Formula & Case & Method & Remark & Result \\
\hline
gaseous SiHMeCl2⁺ & doublet, cation of: dichloro(methyl)silane & ωB97X-D3(BJ) & - & zero-point vibrational energy 1.272 eV; lowest harmonic wavenumber ν̃_min 137 cm⁻¹; max. harmonic vib. freq. 3241 cm⁻¹ \\
gaseous GeH2(SiH3) & name: dihydrido(silyl)germanium & ωB97X-D3(BJ) & - & zero-point vibrational energy 1.065 eV; lowest harmonic wavenumber ν̃_min 123 cm⁻¹; max. harmonic vib. freq. 2258 cm⁻¹ \\
gaseous PbF3⁺ & singlet, cation of: lead trifluoride & ωB97X-D3(BJ) & - & zero-point vibrational energy 0.141 eV \\
gaseous Co(CO)(NO)(PF3) & name: carbonyl(nitrosyl)(trifluorophosphine)cobalt & ωB97X-D3(BJ) & - & zero-point vibrational energy 0.704 eV \\
gaseous ZrF4(CO)⁺ & doublet, in loosely held pieces, cation of: carbonyltetrafluorozirconium & ωB97X-D3(BJ) & DFT may falsely share the charge between the ion's pieces & zero-point vibrational energy 0.399 eV; max. harmonic vib. freq. 2169 cm⁻¹ \\
gaseous MoCl2(NCMe)2 & name: bis(acetonitrile)dichloromolybdenum & ωB97X-D3(BJ) & - & zero-point vibrational energy 2.635 eV \\
gaseous Hf(NH2)(NMe2)3⁻ & doublet, anion of: amidotris(dimethylamido)hafnium & ωB97X-D3(BJ) & the ion is at best metastable & zero-point vibrational energy 7.268 eV \\
gaseous CFBr2I & name: dibromofluoroiodomethane & ωB97X-D3(BJ) & - & zero-point vibrational energy 0.256 eV; lowest harmonic wavenumber ν̃_min 129 cm⁻¹; max. harmonic vib. freq. 1098 cm⁻¹ \\
gaseous IrF(CO)3 & name: tricarbonylfluoroiridium & ωB97X-D3(BJ) & - & zero-point vibrational energy 0.752 eV; lowest harmonic wavenumber ν̃_min 41 cm⁻¹; max. harmonic vib. freq. 2283 cm⁻¹ \\
gaseous BMe(OMe)2⁺ & doublet, cation of: dimethoxy(methyl)borane & ωB97X-D3(BJ) & - & zero-point vibrational energy 3.355 eV \\
gaseous Mn(allyl)2⁺ & quintet, rearranged, cation of: bis(allyl)manganese & ωB97X-D3(BJ) & - & zero-point vibrational energy 3.925 eV \\
gaseous Sb(OEt)3⁻ & doublet, anion of: triethoxoantimony & ωB97X-D3(BJ) & - & zero-point vibrational energy 5.668 eV \\